DFT results

With LDA, we obtain for a neutral Al vacancy in YCuAl2 (space group C2/m) (36-atom cell, from the pure elements) (remark: doubtful: it includes the strain energy of another functional's geometry) a formation energy of 2.3 eV.

With MACE-MPA-0 (machine-learned potential), we obtain for a neutral vacancy on the barium sublattice (16-fold site) in BaHBr2 (space group P2/m, no. 10) (32-atom cell, chemical potentials of the pure elements) a formation energy of 6.0 eV.

With SevenNet-0 (machine-learned potential), we obtain for a neutral Te vacancy (site 5 of 5) in La4SbTe7 (space group P-4m2) (24-atom cell, from the pure elements) a formation energy of 2.5 eV.

Calculations on a neutral Zn vacancy (site 3 of 3) in Cd5Zn3S8 (space group P3m1) (48-atom cell, from the pure elements) with LDA (remark: doubtful: it includes the strain energy of another functional's geometry) yield a formation energy of 4.1 eV.

With SevenNet-0 (machine-learned potential), we obtain for a neutral oxygen interstitial in Zn4S3Te (space group P-4m2, no. 115) (32-atom cell, chemical potentials of the pure elements) (remark: doubtful) a formation energy of -0.5 eV.

Calculations on a neutral Li interstitial in CuMnFe4O8 (space group F-43m) (28-atom cell, from the pure elements) with PBEsol (remark: doubtful) yield a formation energy of -0.1 eV.

With r²SCAN, we obtain for a neutral He interstitial in Cr2Rh3 (space group I4/mmm) (25-atom cell, Cr-rich) a formation energy of 4.3 eV.

With HSE06, we obtain for a neutral vacancy on the platinum sublattice in AlCuPtIr (space group F-43m, no. 216) (32-atom cell, chemical potentials of the pure elements) (remark: doubtful: it includes the strain energy of another functional's geometry) a formation energy of 2.1 eV.

Calculations on a neutral vacancy on the oxygen sublattice (site 3 of 4) in HBiSe2O6 (space group Cmc2_1, no. 36) (60-atom cell, chemical potentials of the pure elements) with rVV10 yield a formation energy of 2.3 eV.

Calculations on a neutral bismuth-on-antimony antisite (site 1 of 5) in BiSb5Te9 (space group P3m1, no. 156) (45-atom cell, chemical potentials of the pure elements) with optB88-vdW (remark: doubtful: it includes the strain energy of another functional's geometry) yield a formation energy of -0.2 eV.

With PBEsol, we obtain for a neutral vacancy on the cobalt sublattice in CoFe7 (space group Pmmm, no. 47) (32-atom supercell, Co-rich conditions) a formation energy of 2.3 eV.

Calculations on a neutral aluminum-on-copper antisite in Al3Cu2La (space group P6/mmm, no. 191) (72-atom cell, chemical potentials of the pure elements) with PBEsol yield a formation energy of 0.5 eV.

Calculations on a neutral H interstitial in Ta2AlC MAX phase (space group P63/mmc) (32-atom cell, from the pure elements) with revTPSS (remark: doubtful: it includes the strain energy of another functional's geometry) yield a formation energy of 0.4 eV.

Calculations on a neutral vacancy on the titanium sublattice (site 2 of 4) in Al2InTi9 (space group P4/mmm, no. 123) (24-atom cell, chemical potentials of the pure elements) with MS-B86bl (remark: doubtful: it includes the strain energy of another functional's geometry) yield a formation energy of 2.3 eV.

Calculations on a neutral cobalt-on-tantalum antisite (16-fold site) in CoTa (space group P6_3/mmc, no. 194) (36-atom supercell, Co-rich conditions) with HSE06 (remark: doubtful: it includes the strain energy of another functional's geometry) yield a formation energy of 1.9 eV.

Calculations on a neutral In vacancy (site 4 of 5) in In5GaP3As3 (space group Cm) (36-atom cell, from the pure elements) with WC (remark: doubtful: it includes the strain energy of another functional's geometry) yield a formation energy of 3.9 eV.

With PBEsol, we obtain for a neutral vacancy on the chromium sublattice in Pt6CrHf (space group P4/mmm, no. 123) (32-atom cell, chemical potentials of the pure elements) a formation energy of 1.3 eV.

With PBEsol, we obtain for a neutral scandium self-interstitial in Sc3O (space group P6_3/mcm, no. 193) (24-atom supercell, O-rich conditions) a formation energy of 5.0 eV.

Calculations on a neutral sulfur self-interstitial in Cr4ZnCuS8 (space group F222, no. 22) (28-atom cell, chemical potentials of the pure elements) with HSE06 (remark: doubtful: it includes the strain energy of another functional's geometry) yield a formation energy of 2.5 eV.

Calculations on a neutral vacancy on the strontium sublattice in BiSrBS4 (space group P-1, no. 2) (28-atom cell, chemical potentials of the pure elements) with r2SCAN+rVV10 (remark: doubtful: it includes the strain energy of another functional's geometry) yield a formation energy of 6.8 eV.

With HSE06, we obtain for a neutral Ir vacancy in Ir2ZnGa (space group Fm-3m) (32-atom cell, from the pure elements) (remark: doubtful: it includes the strain energy of another functional's geometry) a formation energy of 1.4 eV.

With HSE06, we obtain for a neutral vacancy on the antimony sublattice (site 3 of 7) in Al2Ga3In2Sb7 (space group Imm2, no. 44) (28-atom cell, chemical potentials of the pure elements) (remark: doubtful: it includes the strain energy of another functional's geometry) a formation energy of 2.6 eV.

Calculations on a neutral germanium-on-carbon antisite (site 2 of 4) in SiGe3C4 (space group Cm, no. 8) (32-atom cell, chemical potentials of the pure elements) with PET-OMat-S (machine-learned potential) yield a formation energy of 3.6 eV.

Calculations on a neutral Mn-on-Ag antisite (4-fold site) in Ag2MnCl5 (space group P1) (32-atom cell, from the pure elements) with LDA (remark: doubtful: it includes the strain energy of another functional's geometry) yield a formation energy of -1.2 eV.

Calculations on a neutral hafnium self-interstitial in TaHf3VS10 (space group P3m1, no. 156) (45-atom cell, chemical potentials of the pure elements) with r²SCAN (remark: doubtful: it includes the strain energy of another functional's geometry) yield a formation energy of -1.2 eV.

With r2SCAN+D3(BJ)-ATM, we obtain for a neutral vacancy on the titanium sublattice in cadmium titanate (space group Pmc2_1, no. 26) (40-atom cell, chemical potentials of the pure elements) a formation energy of 16.1 eV.

With SevenNet-0 (machine-learned potential), we obtain for a neutral vacancy on the nickel sublattice in NiPt2Fe5 (space group Pbam, no. 55) (32-atom cell, chemical potentials of the pure elements) (remark: doubtful: it relaxed to a cell whose proportions differ from the given one's by over 8%) a formation energy of 0.8 eV.

With HSE06, we obtain for a neutral vacancy on the zinc sublattice in Zn3Mg4O7 (space group R3, no. 146) (28-atom cell, chemical potentials of the pure elements) (remark: doubtful: it includes the strain energy of another functional's geometry) a formation energy of 6.2 eV.

Calculations on a neutral As vacancy (site 1 of 2) in Ga6AlP5As2 (space group Cm) (42-atom cell, from the pure elements) with r2SCAN+D3(BJ)-ATM yield a formation energy of 3.8 eV.

With r²SCAN, we obtain for a neutral vacancy on the arsenic sublattice (site 3 of 7) in Al3GaIn3As7 (space group Imm2, no. 44) (28-atom cell, chemical potentials of the pure elements) (remark: doubtful: it includes the strain energy of another functional's geometry) a formation energy of 3.3 eV.

Calculations on a neutral vacancy on the tellurium sublattice (site 2 of 3) in indium monotelluride (space group C2/m, no. 12) (36-atom supercell, In-rich conditions) with HSE06+D3(BJ) (remark: doubtful: it includes the strain energy of another functional's geometry) yield a formation energy of 1.8 eV.

Calculations on a neutral titanium-on-copper antisite in AlCuTi4 (space group P4/mmm, no. 123) (24-atom cell, chemical potentials of the pure elements) with vdW-DF (remark: doubtful: it includes the strain energy of another functional's geometry) yield a formation energy of 1.1 eV.